At the DFT (r2SCAN) level, a neutral O vacancy (site 2 of 3) in Cs4Fe2O5 (space group C2/c) (44-atom cell) (remark: not the ground state) shows a mean outward relaxation of the nearest neighbours around the defect of 0.278 angstrom and a greatest distance moved by any host atom of 0.295 angstrom.

At the DFT (r2SCAN) level, a neutral Ni vacancy in CoPtNiSi6 (space group P3m1) (periodic cell with 36 atoms) shows a mean outward relaxation of the nearest neighbours around the defect of -0.095 angstrom and a greatest distance moved by any host atom of 0.249 angstrom.

At the DFT (r2SCAN) level, a neutral Ga vacancy in Ga2AlSb3 (space group Cm) (periodic cell with 36 atoms) shows a mean outward relaxation of the nearest neighbours around the defect of -0.197 angstrom and a greatest distance moved by any host atom of 0.298 angstrom.

According to DFT-PBEsol, a neutral Ti vacancy in tetragonal BaTiO3 (space group P4mm) (40-atom cell) has a mean outward relaxation of the nearest neighbours around the defect of 0.170 angstrom and a greatest distance moved by any host atom of 0.227 angstrom.